First-principles data

Crystal, Space group, System, Theory, Remark, Formation enthalpy [eV]
Pt5Ag, P4/mmm, "neutral Ag vacancy, 24-atom cell, Pt-rich", MS0, doubtful: it includes the strain energy of another functional's geometry, 1.76
SnGe2C, No. 187, "neutral germanium-on-tin antisite defect, 32-atom cell, from the pure elements", rVV10, doubtful: it includes the strain energy of another functional's geometry, 0.14
SrAuBi, P63/mmc, "neutral Au vacancy, 24-atom cell, from the pure elements", rMS-RPBEl, doubtful, 0.72
SnPd2Ca, No. 59, "neutral palladium-on-tin antisite defect, 32-atom cell, from the pure elements", r²SCAN+SOC, doubtful: it includes the strain energy of another functional's geometry, 1.22
AuPd3P8, No. 148, "neutral palladium vacancy defect, 24-atom cell, from the pure elements", HSE06, doubtful: it includes the strain energy of another functional's geometry, 4.73
Ni3RhGe4, No. 6, "neutral rhodium vacancy defect, 32-atom cell, from the pure elements", PBEsol, -, 1.77
PtCo4Ti, No. 216, "neutral cobalt vacancy defect, 24-atom cell, from the pure elements", r2SCAN, doubtful, 1.05
In4S3Se3, Cm, "neutral In vacancy (site 1 of 4), 30-atom cell, from the pure elements", PBEsol, -, 3.32
RbAu3Si, R3, "neutral Au-on-Si antisite, 35-atom cell, from the pure elements", HSE06, doubtful: it includes the strain energy of another functional's geometry, 1.56
Ga4InNAs4, No. 8, "neutral indium-on-gallium antisite defect (site 3 of 4), 30-atom cell, from the pure elements", HSE06, doubtful: it includes the strain energy of another functional's geometry, 0.56
VGe2 (vanadium digermanide), No. 139, "neutral boron interstitial, 27-atom cell, V-rich", r²SCAN+D3(BJ), -, 1.01
Al11RhCa, No. 2, "neutral interstitial aluminum, 26-atom cell, from the pure elements", PBEsol, doubtful, 2.42
Cu4La3P4O2, No. 139, "neutral phosphorus-on-copper antisite defect, 26-atom cell, from the pure elements", HSE06, doubtful: it includes the strain energy of another functional's geometry, 1.81
Si9C, No. 82, "neutral hydrogen interstitial, 30-atom cell, Si-rich", vdW-DF, doubtful: it includes the strain energy of another functional's geometry, 1.90
CoFe6MnB4, No. 35, "neutral iron vacancy defect (next to 4 B, 10 Fe and 1 Mn), 36-atom cell, from the pure elements", HSE06, doubtful: it includes the strain energy of another functional's geometry, 2.02
AlB2P2As, No. 36, "neutral boron-on-arsenic antisite defect, 72-atom cell, from the pure elements", PET-OMat-S (machine-learned potential), -, 1.63
ordered Hf0.5Zr1.5N, No. 164, "neutral zirconium-on-hafnium antisite defect, 36-atom cell, from the pure elements", r2SCAN, -, 0.03
TaTiHf2N, No. 123, "neutral hafnium-on-tantalum antisite defect, 30-atom cell, from the pure elements", vdW-DF, doubtful: it includes the strain energy of another functional's geometry, 0.12
Sn3Pb5S8, No. 25, "neutral sulfur vacancy defect (site 2 of 6), 32-atom cell, from the pure elements", HSE06, doubtful: it includes the strain energy of another functional's geometry, 1.75
AuMg2, No. 62, "neutral magnesium vacancy defect (site 1 of 2), 24-atom cell, Mg-rich", WC, doubtful: it includes the strain energy of another functional's geometry, 1.49
Ru4Al3B2, P4/mmm, "neutral Al vacancy (next to 2 Al, 4 B and 8 Ru), 36-atom cell, from the pure elements", BEEF-vdW, doubtful: it includes the strain energy of another functional's geometry, 2.24
Al2Cu3CoHf2, No. 156, "neutral aluminum-on-copper antisite defect (next to 3 Al, 1 Co, 3 Cu and 4 Hf), 32-atom cell, from the pure elements", r²SCAN+SOC, doubtful: it includes the strain energy of another functional's geometry, -0.10
PdCoSi, No. 129, "neutral silicon-on-palladium antisite defect, 24-atom cell, from the pure elements", PET-OMat-S (machine-learned potential), -, 0.99
NbTaY6O14, No. 12, "neutral yttrium vacancy defect (site 3 of 3), 44-atom cell, from the pure elements", MACE-MPA-0 (machine-learned potential), -, 11.27
MgCa3O4, No. 47, "neutral oxygen vacancy defect (site 3 of 3), 32-atom cell, from the pure elements", PBEsol, -, 6.50
ordered Mg0.5Cd0.5O, No. 59, "neutral oxygen vacancy defect (next to 2 Cd and 4 Mg), 32-atom cell, from the pure elements", LDA, doubtful: it includes the strain energy of another functional's geometry, 4.50
SnCaK2O4, No. 10, "neutral tin vacancy defect, 32-atom cell, from the pure elements", PBEsol, -, 10.25
Na3AuIn2, Fd-3m, "neutral Au-on-Na antisite, 24-atom cell, from the pure elements", GAM, doubtful: it includes the strain energy of another functional's geometry, -0.37
Al3Zn9Mo2, No. 164, "neutral zinc vacancy defect (next to 2 Mo and 8 Zn), 42-atom cell, from the pure elements", PET-OMat-S (machine-learned potential), -, 1.03
TlWOBr4, No. 12, "neutral bromine vacancy defect (site 2 of 2), 28-atom cell, from the pure elements", vdW-DF-cx, doubtful: it includes the strain energy of another functional's geometry, 2.54
Ge3SSeTe, Cm, "neutral Ge interstitial, 24-atom cell, from the pure elements", r2SCAN, doubtful: it includes the strain energy of another functional's geometry, 2.89
SrSiO3 (strontium metasilicate), No. 221, "neutral fluorine interstitial, 40-atom cell, from the pure elements", HSE06, doubtful: it includes the strain energy of another functional's geometry, 3.54